Calculated properties

strontium gold scandium oxide (Sr2AuScO4) (Pbcn) | r2SCAN | shear modulus: 23 GPa | Young's modulus: 63 GPa
MgGa(CN2)2(OH) (Cc) | r2SCANh | static permittivity: 10
zinc beryllium telluride (ZnBeTe2) (P-4m2), temperature: 300 | r2SCAN+rVV10 | lattice thermal conductivity in its best direction at 300 K by the Boltzmann equation in r2SCAN: 22.61 W/(m K) | mean lattice thermal conductivity with one isotope of each element at 300 K by the Boltzmann equation in r2SCAN: 23.37 W/(m K) | share of the heat-carrying phonons' scattering that is by four-phonon collisions at 300 K by the Boltzmann equation in r2SCAN: 12.0 % | free path beyond which half of the heat is carried at 300 K by the Boltzmann equation in r2SCAN: 118.9 nm | lattice thermal conductivity along a at 300 K by the Boltzmann equation in r2SCAN: 22.61 W/(m K) | lattice thermal conductivity along b at 300 K by the Boltzmann equation in r2SCAN: 22.61 W/(m K)
N2 O1 Si2 (Aea2) | r2SCAN | bulk modulus: 178 GPa
Cu2AuTaTe4 (P-42m) | r2SCAN | net moment: 0.0 μB per atom
gallium aluminum nitride (GaAlN2) (R3m), temperature: 300, grain: 20 | r2SCAN | lattice thermal conductivity in its best direction at 300 K by the Boltzmann equation in r2SCAN: 171.16 W/(m K) | mean lattice thermal conductivity with one isotope of each element at 300 K by the Boltzmann equation in r2SCAN: 167.44 W/(m K) | share of the heat-carrying phonons' scattering that is by four-phonon collisions at 300 K by the Boltzmann equation in r2SCAN: 2.2 % | free path beyond which half of the heat is carried at 300 K by the Boltzmann equation in r2SCAN: 253.2 nm | lattice thermal conductivity along a at 300 K by the Boltzmann equation in r2SCAN: 171.16 W/(m K) | lattice thermal conductivity along b at 300 K by the Boltzmann equation in r2SCAN: 171.16 W/(m K)
titanium vanadium carbide (TiVC2) (P4/mmm) | r2SCAN | volume: 9 Å³ per atom
Ba1 K6 Na2 O12 Pd1 Sc4 (P-1) | r2SCAN | calculated band gap: 2.4 eV
CuBe2 (I4/mmm), (001) surface | r2SCAN | surface energy: 2.2 J/m²
Cu3O (P42/nnm) | r2SCAN | net moment: 0.0 μB per atom
As2 O5 (C2/c) | HSE06 | calculated band gap: 3.9 eV
magnesium platinum fluoride (MgPtF6) (R-3) | DD-r2SCANH with spin-orbit coupling | excess of the least direct gap over the band gap by DD-r2SCANH: 0.02 eV
titanium zinc antimonide (TiZnSb2) (I-42d), gap: own, wavelength: 589, thickness: 500 | r2SCAN with independent particles and r2SCANh's gap | spread of the onset of absorption between polarisations: 0.00 eV | absorption coefficient at 589 nm: 57.82 per μm | limiting solar efficiency of a film 500 nm thick: 21.9 % | electronic permittivity by independent particles: 15.77
gold sulfide (Au2S) (Pn-3m) | r2SCAN | energy of formation: -0.1 eV per atom
Pb2Sb2O7 (Ima2) | r2SCAN | bulk modulus: 127 GPa
Cr1 Hf1 O6 Sb1 (P21/c) | r2SCAN+U | shear modulus: 98 GPa | Young's modulus: 253 GPa